Calculated properties

formula & space group & theory & result \\
\hline
Sn3AuAs & C2/m & r²SCAN+rVV10 & lightness (L*) 78; a* (CIELAB colour) 1; colour coordinate b* 2; C* (CIELAB color) 2 \\
AgPtPd4 & Fddd & r2SCAN meta-GGA & C44 85.7 GPa; C55 33.6 GPa; C66 86.3 GPa \\
Pd13La3B2 & P6/mmm & r2SCAN meta-GGA & real part of the dielectric constant at a wavelength of 633 nm -0.51; imaginary part of the dielectric constant at a wavelength of 633 nm 19 \\
Ga3Pd2RuMg3 & P-62m & r2SCAN meta-GGA & magnitude of e²qQ/h at the Ru site 5.62 MHz; highest nuclear quadrupole resonance frequency of ruthenium 1.69 MHz; electric field gradient Vzz at Pd 0.32 ×10²¹ V/m²; asymmetry parameter of the electric field gradient at Pd 0.00; magnitude of e²qQ/h at the Pd site 5.04 MHz; highest nuclear quadrupole resonance frequency of palladium 1.51 MHz \\
Pd8NiCo2 & C2/m & r2SCAN meta-GGA & calculated bandgap energy 0.00 eV \\
AuBiAgSe3 & P21/m & r²SCAN+rVV10 & resistivity × MFP, worst axis 35.4 ×10⁻¹⁶ Ω m² \\
triplite-type Co2(PO4)F & C2/c & r²SCAN+U & mean Bader effective charge QB of Co 1.50 e; mean Bader effective charge QB of P 3.89 e; mean Bader effective charge QB of O -1.52 e; mean Bader effective charge QB of F -0.79 e \\
C18H10Cl2O2 & P-1 & r²SCAN+rVV10 & electron DOS effective mass 5.5 m_0; Nc at 300 K 3.2e+20 cm^-3; energy separation to the next conduction band 0.09 eV; effective mass of holes 5.4 m_0; mh* (DOS) 4.9 m_0; effective DOS Nv (T = 300 K) 2.7e+20 cm^-3 \\
NpAuNaSe3 & Cmcm & r²SCAN+rVV10 & energy separation between the spin-up and spin-down valence band maxima 0.07 eV; energy of the other spin channel's band edge above the conduction band minimum 0.83 eV \\
RhCa2Ba & Cmcm & r2SCAN meta-GGA & C11 51.1 GPa; C12 15.7 GPa; C13 21.5 GPa; C22 24.8 GPa; C23 11.3 GPa; C33 34.6 GPa \\
BiInPd2 & P4/mmm & HSE06 hybrid DFT & calculated bandgap energy 0.00 eV \\
PbMnBr6 & P-31m & r²SCAN+U+rVV10 & electric field gradient Vzz at Br 38.0 ×10²¹ V/m²; asymmetry parameter of the electric field gradient at Br 0.55; magnitude of e²qQ/h at the Br site 284 MHz; highest nuclear quadrupole resonance frequency of bromine 149 MHz \\